* germanium diselenide (P-3m1, No. 164), substitutional Cr on the Ge site (CrGe), on 1 of 9 sublattice sites: r2SCAN+rVV10 net spin magnetic moment per cell 2.796 μB, highest spin moment of any atom 2.866 μB
* hafnium silicate (P63mc, No. 186), substitutional In on the Hf site (InHf), 25% In substitution: PBE net spin magnetic moment per cell 1 μB, highest spin moment of any atom 0.240 μB
* HfZrTi2Se8 (Pmm2), In substituting for Ti (site 1 of 2), 1 in 4: vdW-DF-cx (remark: doubtful) net spin magnetic moment per cell 0.001 μB, highest spin moment of any atom 0.000 μB
* HZO (I-4m2, No. 119), substitutional F on the O site (FO) (next to 1 Hf and 2 Zr), 25% F substitution: PBE (remark: doubtful: the moment doesn't fit the electron count, so bands are partly filled on this k-mesh) net spin magnetic moment per cell 0.862 μB, highest spin moment of any atom 0.671 μB
* MgS (P63mc), neutral Mg vacancy (site 3 of 4), 64-atom cell: r2SCAN net spin magnetic moment per cell 2 μB, highest spin moment of any atom 0.412 μB
* NNbO7TaY2 (P1, No. 1), two widely spaced dopants: r2SCAN net spin magnetic moment per cell 2 μB, highest spin moment of any atom 0.583 μB
* zinc-blende GaN (F-43m), neutral N interstitial, 32-atom cell: LDA net spin magnetic moment per cell 1 μB, highest spin moment of any atom 0.189 μB
* AlGaO3 (Cm, No. 8), substitutional N on the O site (NO) (next to 3 Ga), 8.33% N substitution: PBE net spin magnetic moment per cell 1 μB, highest spin moment of any atom 0.557 μB
* WTe2, Sc substituting for W in a sheet, 1 in 12: PBE (remark: doubtful) net spin magnetic moment per cell 0.497 μB, highest spin moment of any atom 0.065 μB
* magnesium oxide (Fm-3m, No. 225), substitutional Au on the Mg site (AuMg), 6.25% Au substitution: r2SCAN net spin magnetic moment per cell 1 μB, highest spin moment of any atom 0.499 μB
* cobalt blue (CoAl2O4), neutral vacant Al site (VAl), supercell of 28 atoms: PBEsol (remark: doubtful) net spin magnetic moment per cell 0.001 μB, highest spin moment of any atom 2.805 μB
* CdZn5S3Se3 (P3m1), Ga substituting for Zn (site 3 of 5), 5% Ga: HSE06 (remark: doubtful) net spin magnetic moment per cell 0.499 μB, highest spin moment of any atom 0.166 μB